Simulation summary

Q: What does r2SCAN + Landauer transport give for zinc at a coherent Σ3 (111)[1-10] twin boundary in face-centered cubic copper (substitutional solute on the Cu site, 6.02 atoms nm⁻²) (remark: this method missed its lab check on pure metals' clean boundaries; the solute hardly binds there; the solute's site lies off the boundary plane; may not be converged)?
A: The change in specific resistance relative to the clean grain boundary is 0.021 fΩ m², the Sharvin-corrected specific resistance is 0.0462 fΩ m², the mean electron reflection probability is 4.90 % and the specific Landauer conductance (per unit area) is 1.061 ×10¹⁵ S/m².

Q: What does LAK + Landauer transport give for H at the (10-13)[1-210] symmetric tilt grain boundary in hcp Ru (interstitial, 1.5 solute atoms per nm²) (remark: the same calculation in r2SCAN missed its lab check on pure metals' clean boundaries; may not be converged)?
A: The change in specific resistance relative to the clean grain boundary is 0.004 fΩ m², the Sharvin-corrected specific resistance is 0.323 fΩ m², the mean electron reflection probability is 36.4 % and the specific Landauer conductance (per unit area) is 1.127 ×10¹⁵ S/m².

Q: What does LAK + Landauer transport give for O at the Σ13 (431) symmetric tilt boundary with a [-111] tilt axis in bcc molybdenum (interstitial solute, N/A = 0.99 nm⁻²) (remark: the same calculation in r2SCAN missed its lab check on pure metals' clean boundaries; may not be converged)?
A: The change in specific resistance relative to the clean grain boundary is 0.009 fΩ m², the Sharvin-corrected specific resistance is 0.871 fΩ m², the mean electron reflection probability is 49.8 % and the specific Landauer conductance (per unit area) is 0.5719 ×10¹⁵ S/m².